Computed values

Compound	Case	Functional	Remark	Result
H2* + F* → HF* + H* on an N/Ti-terminated TiN(100) slab	-	harmonic transition-state theory on optB88-vdW//rev-vdW-DF2	the same calculation in rev-vdW-DF2 missed its lab check on barriers; freeing the products takes more than this barrier; DFT didn't follow the whole path; a reactant or product has no intact minimum	log10 of the forward reaction rate per site in s⁻¹ at unit coverages and 200 °C -3.5; log10 of the forward reaction rate per site in s⁻¹ at unit coverages and 300 °C -0.8; log10 of the forward reaction rate per site in s⁻¹ at unit coverages and 400 °C 1.1
the reaction Mo(NH)Br* + H* → Mo(NH)* + HBr* on Mo/N-terminated β-Mo2N(001)	-	harmonic transition-state theory on r2SCAN+rVV10//rev-vdW-DF2	the same calculation in rev-vdW-DF2 missed its lab check on barriers; probably too high; only an estimate, as no saddle converged	log10 of the forward reaction rate per site in s⁻¹ at unit coverages and 200 °C -18.8; log10 of the forward reaction rate per site in s⁻¹ at unit coverages and 300 °C -13.0; log10 of the forward reaction rate per site in s⁻¹ at unit coverages and 400 °C -8.8
NH3* + F* -> NH2* + HF* on Co (0001)	-	harmonic transition-state theory on RPBE//rev-vdW-DF2	-	log10 of the forward reaction rate per site in s⁻¹ at unit coverages and 200 °C 4.5; log10 of the forward reaction rate per site in s⁻¹ at unit coverages and 300 °C 5.8; log10 of the forward reaction rate per site in s⁻¹ at unit coverages and 400 °C 6.8; log10 of the reverse rate constant in s⁻¹ at 300 °C, per site at unit coverages 9.5
Langmuir–Hinshelwood step NH3* + Br* → NH2* + HBr* on the (110) surface of Mo precovered with 3.6 Br per nm²	supercell area of 1.12 nm²	harmonic transition-state theory on RPBE//rev-vdW-DF2	-	log10 of the forward reaction rate per site in s⁻¹ at unit coverages and 200 °C -6.2; log10 of the forward reaction rate per site in s⁻¹ at unit coverages and 300 °C -2.9; log10 of the forward reaction rate per site in s⁻¹ at unit coverages and 400 °C -0.7; log10 of the reverse rate constant in s⁻¹ at 300 °C, per site at unit coverages 10.1
the reaction BH2Cl* → BH2* + Cl* on Ir(111)	-	harmonic transition-state theory on RPBE//rev-vdW-DF2	the barrier may be far too high, as the path may not begin at the reactant's lowest pose; further bonds break past the saddle	lg(k_fwd/s⁻¹) at 200 °C 0.4; lg(k_fwd/s⁻¹) at 300 °C 2.7; lg(k_fwd/s⁻¹) at 400 °C 4.4; log10 of the reverse rate constant in s⁻¹ at 300 °C, per site at unit coverages 2.5; log10 of the reactive sticking coefficient at 300 °C -3.5
CH2NH2(ads) → CHNH2(ads) + H(ads) on Si-terminated tetragonal WSi2(112)	-	harmonic transition-state theory on optB88-vdW//rev-vdW-DF2	the same calculation in rev-vdW-DF2 missed its lab check on barriers; the barrier may be too low, as DFT didn't follow the whole path	lg(k_fwd/s⁻¹) at 200 °C 1.9; lg(k_fwd/s⁻¹) at 300 °C 3.9; lg(k_fwd/s⁻¹) at 400 °C 5.4
the reaction Ru(EtCp)(dmpd)* + H* → Ru(dmpd)* + EtCpH* on Ru(0001) precovered with 5.0 H per nm²	1.59 nm² cell, EtCpH: 1-ethylcyclopentadiene, dmpd: 2,4-dimethylpentadienyl	harmonic transition-state theory on r2SCAN+rVV10//rev-vdW-DF2	the same calculation in rev-vdW-DF2 missed its lab check on clean surfaces' barriers; the search may have missed a lower arrangement of the layer; the path may rise further; only an estimate, as no saddle converged; may be too fast, as any rise to the separated fragments isn't counted	log10 of the forward reaction rate per site in s⁻¹ at unit coverages and 200 °C 0.0; log10 of the forward reaction rate per site in s⁻¹ at unit coverages and 300 °C 2.2; log10 of the forward reaction rate per site in s⁻¹ at unit coverages and 400 °C 3.8
Al(C2H5)F* dissociation to AlF* + C2H5* on Al3Ta(110)-Al	-	harmonic transition-state theory on optB88-vdW//rev-vdW-DF2	the same calculation in rev-vdW-DF2 missed its lab check on barriers; the saddle has no imaginary mode on a rigid slab; the saddle is mainly another motion than the bond's breaking	lg(k_fwd/s⁻¹) at 200 °C 2.6; lg(k_fwd/s⁻¹) at 300 °C 4.4; lg(k_fwd/s⁻¹) at 400 °C 5.7; log10 of the reverse rate constant in s⁻¹ at 300 °C, per site at unit coverages 9.9
the reaction CH3C(CH2)NC* → CH3C(CH2)N* + C* on Ni/Si-terminated NiSi(111)	-	harmonic transition-state theory on r2SCAN+rVV10//rev-vdW-DF2	the same calculation in rev-vdW-DF2 missed its lab check on barriers; the surface itself rearranges; the barrier may be far too high, as the path may not begin at the reactant's lowest pose	lg(k_fwd/s⁻¹) at 200 °C -1.8; lg(k_fwd/s⁻¹) at 300 °C 1.0; lg(k_fwd/s⁻¹) at 400 °C 3.0; log10 of the reverse rate constant in s⁻¹ at 300 °C, per site at unit coverages -3.4
the reaction CH3C(CH2)NC(CH3)N* → CH3C(CH)NC(CH3)N* + H* on Al/Ni-terminated NiAl(110)	-	harmonic transition-state theory on RPBE//rev-vdW-DF2	-	lg(k_fwd/s⁻¹) at 200 °C 1.7; lg(k_fwd/s⁻¹) at 300 °C 3.5; lg(k_fwd/s⁻¹) at 400 °C 4.7; log10 of the reverse rate constant in s⁻¹ at 300 °C, per site at unit coverages 6.9
transfer of the cyclic ligand from Co(cyclo[CCHCHCHCH])* to the Si-terminated CoSi2(111) surface, leaving a bare Co adatom	-	harmonic transition-state theory on RPBE//rev-vdW-DF2	no saddle was found on the path	lg(k_fwd/s⁻¹) at 200 °C 4.0; lg(k_fwd/s⁻¹) at 300 °C 5.9; lg(k_fwd/s⁻¹) at 400 °C 7.2; log10 of the reverse rate constant in s⁻¹ at 300 °C, per site at unit coverages 9.5
dissociation of adsorbed SiH2SiH2 into 2 adsorbed SiH2 on Si-terminated PtSi(011) (lattice parameters b < a < c)	-	harmonic transition-state theory on rev-vdW-DF2	this method missed its lab check on barriers	lg(k_fwd/s⁻¹) at 200 °C 1.4; lg(k_fwd/s⁻¹) at 300 °C 3.3; lg(k_fwd/s⁻¹) at 400 °C 4.6; log10 of the reverse rate constant in s⁻¹ at 300 °C, per site at unit coverages 7.5
SiH2Cl2_ad → SiHCl2_ad + H_ad on RhSi(011) (MnP-type, Si-terminated, axes b < a < c)	-	harmonic transition-state theory on RPBE//rev-vdW-DF2	the reactant is unbound in this method, so this means little	lg(k_fwd/s⁻¹) at 200 °C 11.5; lg(k_fwd/s⁻¹) at 300 °C 11.6; lg(k_fwd/s⁻¹) at 400 °C 11.6
dissociation step *CCHCHCHCHCO → *CHCHCHCHC + *CO on the (111) facet of Rh	-	harmonic transition-state theory on rev-vdW-DF2	this method missed its lab check on barriers	lg(k_fwd/s⁻¹) at 200 °C 6.0; lg(k_fwd/s⁻¹) at 300 °C 7.4; lg(k_fwd/s⁻¹) at 400 °C 8.4; log10 of the reverse rate constant in s⁻¹ at 300 °C, per site at unit coverages -0.2
CH2CHCH* dissociation to C2H2* + CH2* on NiSi2(111)-Si	-	harmonic transition-state theory on r2SCAN+rVV10//rev-vdW-DF2	the same calculation in rev-vdW-DF2 missed its lab check on barriers	lg(k_fwd/s⁻¹) at 200 °C -8.9; lg(k_fwd/s⁻¹) at 300 °C -5.0; lg(k_fwd/s⁻¹) at 400 °C -2.3; log10 of the reverse rate constant in s⁻¹ at 300 °C, per site at unit coverages 3.6
reaction Mo((CH3)3CN)2(N(CH3)2)2* → Mo((CH3)3CN)2(CH3NCH2)(N(CH3)2)* + H* on Si-terminated hexagonal MoSi2(10-11)	-	harmonic transition-state theory on optB88-vdW//rev-vdW-DF2	the same calculation in rev-vdW-DF2 missed its lab check on barriers; further bonds break past the saddle	lg(k_fwd/s⁻¹) at 200 °C 2.5; lg(k_fwd/s⁻¹) at 300 °C 4.4; lg(k_fwd/s⁻¹) at 400 °C 5.7; log10 of the reverse rate constant in s⁻¹ at 300 °C, per site at unit coverages -1.6; log10 of the reactive sticking coefficient at 300 °C -0.2
CH3CH* + O* -> CH2CH* + OH* on Ni (111)	-	harmonic transition-state theory on rev-vdW-DF2	this method missed its lab check on barriers	log10 of the forward reaction rate per site in s⁻¹ at unit coverages and 200 °C 1.1; log10 of the forward reaction rate per site in s⁻¹ at unit coverages and 300 °C 3.1; log10 of the forward reaction rate per site in s⁻¹ at unit coverages and 400 °C 4.6; log10 of the reverse rate constant in s⁻¹ at 300 °C, per site at unit coverages 4.6
reaction WCp2* + H* → W(Cp)* + CpH* on W(110)	-	harmonic transition-state theory on optB88-vdW//rev-vdW-DF2	the same calculation in rev-vdW-DF2 missed its lab check on barriers; the saddle is only one stage's, and another may be higher; DFT didn't follow the whole path	log10 of the forward reaction rate per site in s⁻¹ at unit coverages and 200 °C -7.6; log10 of the forward reaction rate per site in s⁻¹ at unit coverages and 300 °C -4.1; log10 of the forward reaction rate per site in s⁻¹ at unit coverages and 400 °C -1.6; log10 of the reverse rate constant in s⁻¹ at 300 °C, per site at unit coverages 1.9
CH2NH2* decomposition to CH2* + NH2* on an Ni-terminated δ-Ni2Si(100) slab with axes labelled so that b < a < c	-	harmonic transition-state theory on RPBE//rev-vdW-DF2	-	lg(k_fwd/s⁻¹) at 200 °C 2.3; lg(k_fwd/s⁻¹) at 300 °C 4.3; lg(k_fwd/s⁻¹) at 400 °C 5.7; log10 of the reverse rate constant in s⁻¹ at 300 °C, per site at unit coverages 2.0
reaction Ti(CH3CH(CH2)CH3)CpCl2* → TiCpCl2* + CH3CH(CH2)CH3* on Al-terminated Al3Ti(110)	-	harmonic transition-state theory on RPBE//rev-vdW-DF2	the saddle is mainly another motion than the bond's breaking	lg(k_fwd/s⁻¹) at 200 °C 7.1; lg(k_fwd/s⁻¹) at 300 °C 8.2; lg(k_fwd/s⁻¹) at 400 °C 9.0; log10 of the reverse rate constant in s⁻¹ at 300 °C, per site at unit coverages -3.5
elementary step *SiIOC(CH3)(CHC(CH3)(O)) → *acac + *SiI over RuSi(110) (CsCl-type, Ru/Si-terminated)	acac: acetylacetonate	harmonic transition-state theory on rev-vdW-DF2	this method missed its lab check on barriers	lg(k_fwd/s⁻¹) at 200 °C 6.1; lg(k_fwd/s⁻¹) at 300 °C 7.1; lg(k_fwd/s⁻¹) at 400 °C 7.8; log10 of the reverse rate constant in s⁻¹ at 300 °C, per site at unit coverages 11.5
C2H2* dissociation to 2 CH* on the Al/Rh termination of RhAl(110)	-	harmonic transition-state theory on RPBE//rev-vdW-DF2	-	lg(k_fwd/s⁻¹) at 200 °C -8.5; lg(k_fwd/s⁻¹) at 300 °C -4.7; lg(k_fwd/s⁻¹) at 400 °C -2.0; log10 of the reverse rate constant in s⁻¹ at 300 °C, per site at unit coverages 7.9; log10 of the reactive sticking coefficient at 300 °C -7.2
the reaction Ta(NH2)F4* → Ta(HF)(NH)F3* on N-terminated ε-TaN(10-11)	-	harmonic transition-state theory on RPBE//rev-vdW-DF2	-	lg(k_fwd/s⁻¹) at 200 °C -2.2; lg(k_fwd/s⁻¹) at 300 °C 0.6; lg(k_fwd/s⁻¹) at 400 °C 2.5; log10(k_rev/s⁻¹) at 300 °C 5.8
C–C bond cleavage (C2* → 2 C*) on the Si-terminated (10-12) surface of TaSi2	-	harmonic transition-state theory on optB88-vdW//rev-vdW-DF2	the same calculation in rev-vdW-DF2 missed its lab check on barriers; the saddle has no imaginary mode on a rigid slab	lg(k_fwd/s⁻¹) at 200 °C 0.5; lg(k_fwd/s⁻¹) at 300 °C 2.7; lg(k_fwd/s⁻¹) at 400 °C 4.3
dissociation of adsorbed SiHI2 into SiHI* and I* on Si-terminated C54 TiSi2(111)	-	harmonic transition-state theory on r2SCAN+rVV10//rev-vdW-DF2	the same calculation in rev-vdW-DF2 missed its lab check on barriers	lg(k_fwd/s⁻¹) at 200 °C 11.7; lg(k_fwd/s⁻¹) at 300 °C 11.8; lg(k_fwd/s⁻¹) at 400 °C 11.9; log10 of the reverse rate constant in s⁻¹ at 300 °C, per site at unit coverages 9.1
loss of one Cl atom from adsorbed SiCl3 to the surface, forming SiCl2* and Cl*, on Si-terminated Mo3Si(110)	-	harmonic transition-state theory on r2SCAN+rVV10//rev-vdW-DF2	the same calculation in rev-vdW-DF2 missed its lab check on barriers	lg(k_fwd/s⁻¹) at 200 °C 8.7; lg(k_fwd/s⁻¹) at 300 °C 9.4; lg(k_fwd/s⁻¹) at 400 °C 10.0; log10 of the reverse rate constant in s⁻¹ at 300 °C, per site at unit coverages 10.0